Calculated properties

monoclinic HfO2 (P21/c) (polar-phase (111) in-plane lattice, ε∥ = -1%, this phase in its lowest-energy epitaxial orientation) was studied in r2SCAN+rVV10 (remark: not checked against measurements; the monoclinic phase is strongly distorted), where its orientationally averaged static dielectric constant, clamped cell equals 21.3, its static permittivity normal to the film at fixed strain, with its long axis at about 55° to the film's normal, its twofold axis at about 55° to the film's normal and the normal within its acute angle equals 19.5, its mean electronic dielectric constant equals 4.56, its smallest principal value of εr^S (static) equals 14.6, its intermediate principal clamped static permittivity ε^S equals 20.7 and its largest principal static dielectric constant at fixed strain equals 28.6.
Within r2SCAN+rVV10, P42/nmc-phase ZrO2 with 12.5% Si on the cation sublattice, dopants filling neighbouring cation planes one by one, the planes normal to the b axis of the polar phase (supercell of Zr28Si4O64, σij = 0 for all components) (remark: this method missed its lab check) is found to have an orientationally averaged static dielectric constant, clamped cell of 28.6, a smallest principal value of εr^S (static) of 23.7, an intermediate principal clamped static permittivity ε^S of 29.5 and a largest principal static dielectric constant at fixed strain of 32.5.
polar orthorhombic (Pca21) ZrO2 with Ti on 12.5% of the cation sites ((111) film at -2% biaxial strain, one quasi-random Zr28Ti4O64 cell) was studied in DFT (LDA) (remark: not checked against measurements), where its orientationally averaged static dielectric constant, clamped cell equals 26.2, its out-of-plane static dielectric constant at fixed strain equals 27.8, its mean electronic dielectric constant equals 5.79, its ε11^S (static, a = long axis) equals 22.7, its low-frequency dielectric constant along [010], clamped cell equals 28.1 and its polar-axis (c) static dielectric constant, strain-clamped equals 27.7.
ZrO2 in the tetragonal P42/nmc phase with 6.25% germanium substitution on the cation sublattice (coherent with the (111) plane of the polar phase at -3% biaxial strain, in its own most stable orientation, one SQS supercell (Zr30Ge2O64)) was studied in DFT-PBEsol (remark: the same calculation in r2SCAN+rVV10 missed its lab check; the tetragonal cell is distorted, and is tetragonal only on average), where its orientationally averaged static dielectric constant, clamped cell equals 29.4, its static permittivity normal to the film at fixed strain, with its fourfold axis at about 55° to the film's normal equals 30.4, its smallest principal value of εr^S (static) equals 19.3, its intermediate principal clamped static permittivity ε^S equals 33.5 and its largest principal static dielectric constant at fixed strain equals 35.6.
Within DFT (LDA), Ce-doped polar orthorhombic Hf0.5Zr0.5O2 (Pca2₁) with Ce on 12.5% of cation sites ((001) growth plane, +2% biaxial strain, disorder represented by a single quasi-random Hf14Zr14Ce4O64 supercell) (remark: not checked against measurements) is found to have an orientationally averaged static dielectric constant, clamped cell of 27.7, an out-of-plane static dielectric constant at fixed strain of 28.7, a mean electronic dielectric constant of 5.68, an ε11^S (static, a = long axis) of 23.8, a low-frequency dielectric constant along [010], clamped cell of 30.6 and a polar-axis (c) static dielectric constant, strain-clamped of 28.7.
Within DFT-PBEsol, SrTiO3 perovskite (1 Zn_Ti + 1 O vacancy per 4 f.u.) (lowest-energy configuration found, relaxed at zero stress, space group Cm, pseudocubic axes a ≤ b ≤ c, single domain, clamped, 0 K) (remark: the same calculation in r2SCAN+rVV10 missed its lab check; the cell is polar, so this may be a frozen ferroelectric's response; omits the quantum motion that keeps real SrTiO3 non-polar) is found to have an average static dielectric constant of 105, a static εr (E ∥ a) of 58.6, a static dielectric tensor component εbb of 142 and an εc(0) of 115.
Within DFT-PBEsol, monoclinic (P21/c) ZrO2 with La on 12.5% of the cation sites and compensating vacancies on 3.12% of the O sites (clamped to the polar phase's (111) plane at +2% biaxial strain, in its own lowest orientation, one quasi-random Zr28La4O62 cell) (remark: not checked against measurements) is found to have an orientationally averaged static dielectric constant, clamped cell of 23.5, a static relative permittivity perpendicular to the film plane, strain held fixed, long axis inclined about 55° and twofold axis about 55° to the normal, the normal within the obtuse monoclinic angle of 23.5, a mean electronic dielectric constant of 5.33, a smallest principal value of εr^S (static) of 20.8, an intermediate principal clamped static permittivity ε^S of 23.7 and a largest principal static dielectric constant at fixed strain of 25.9.
Within DFT (LDA), perovskite-type SrTiO3 incorporating 1 In on the Ti sublattice and 1 H in the interstices per 4 formula units (lowest-energy config. found, stress = 0, SG P1, pseudocubic a ≤ b ≤ c, single domain, 0 K, const. strain) (remark: the same calculation in r2SCAN+rVV10 missed its lab check; functionals disagree over twofold along one direction; the cell is polar, so this may be a frozen ferroelectric's response; omits the quantum motion that keeps real SrTiO3 non-polar) is found to have an average static dielectric constant of 65.3, a static εr (E ∥ a) of 55.2, a static dielectric tensor component εbb of 116 and an εc(0) of 24.3.
P21/c Hf0.5Zr0.5O2 with 6.25% of the cations replaced by Si (coherent with the (111) plane of the polar phase at +1% biaxial strain, in its own most stable orientation, one SQS supercell (Hf15Zr15Si2O64)) was studied in DFT-PBEsol (remark: not checked against measurements; the monoclinic phase is strongly distorted), where its orientationally averaged static dielectric constant, clamped cell equals 27.0, its static permittivity normal to the film at fixed strain, with its long axis at about 55° to the film's normal, its twofold axis at about 55° to the film's normal and the normal within its acute angle equals 22.7, its mean electronic dielectric constant equals 5.04, its smallest principal value of εr^S (static) equals 18.7, its intermediate principal clamped static permittivity ε^S equals 25.6 and its largest principal static dielectric constant at fixed strain equals 36.5.
Within r2SCAN+rVV10, monoclinic (P21/c) HfO2 with In on 3.12% of the cation sites and Nb on 3.12% of the cation sites (stress-free, one quasi-random Hf30InNbO64 cell) is found to have an orientationally averaged static dielectric constant, clamped cell of 17.7, a smallest principal value of εr^S (static) of 14.5, an intermediate principal clamped static permittivity ε^S of 18.5 and a largest principal static dielectric constant at fixed strain of 20.2.
Within r2SCAN+rVV10 with PBEsol's Born charges and ε∞, the Ruddlesden-Popper form of Sr2TiO4 ((001) film clamped to the lattice of SrVO3, space group I4/mmm, the ideal Ruddlesden-Popper cell's axes a ≤ b, single domain at 0 K and fixed strain) (remark: this method missed its lab check) is found to have an average static dielectric constant of 37.6, a total (electronic + ionic) out-of-plane dielectric constant of 20.9, a static εr (E ∥ a) of 46.0, a static dielectric tensor component εbb of 46.0 and an εc(0) of 20.9.
polar orthorhombic (Pca21) ZrO2 with Nb on 12.5% of the cation sites and N on 6.25% of the anion sites (stress-free, one quasi-random Zr28Nb4O60N4 cell) was studied in DFT-PBEsol, where its orientationally averaged static dielectric constant, clamped cell equals 28.8, its ε11^S (static, a = long axis) equals 24.4, its low-frequency dielectric constant along [010], clamped cell equals 31.2 and its polar-axis (c) static dielectric constant, strain-clamped equals 30.9.